r2SCAN+rVV10 gives SrSn4Se8 in R-3m a bulk resistivity times mean free path along the axis where the product is largest of 115 ×10⁻¹⁶ Ω m².

r2SCAN predicts that SnNi₂Pu₂ in P4/mbm has a bulk resistivity times mean free path along the axis where the product is largest of 35.5 ×10⁻¹⁶ Ω m².